DFT results

Mg3In2Sn [P4/mmm, #123] was studied in r²SCAN, where its 5p-projected electron count per Sn site in the occupied bands equals 3.3 and its normalized first moment of the occupied Sn 5p projected density of states about EF equals -3.20 eV.